Q: What does DFT-r2SCAN give for Na_Ge in zinc-blende GeSi?
A: The Bader charge of the Na atom (defect charge 0) is 0.80 e.